Computed values

At the ωB97M(2)//PBE0-D3(BJ) level, the gas-phase reaction Al(NMe2)(OiPr)2 → Al(OiPr)2 + NMe2 (remark: not checked against measurements) shows a bond dissociation enthalpy, ΔH_298 of 388.8 kJ/mol.
According to ωB97M-V//ωB97X-D3(BJ), the reaction RhBr(CO)⁺(g) → RhBr⁺(g) + CO(g) (remark: not checked against measurements) has a ΔE of dissociation at 0 K of 1.48 eV.